Computed values

| formula | space group | functional | density of states within about 0.2 eV of the Fermi level [states/eV per atom] | spin polarisation near the Fermi level [%] | largest spin moment on one atom [μB] |
|---|---|---|---|---|---|
| F3HgNi | #221 | LDA | 0.726 | -15.53 | 1.584 |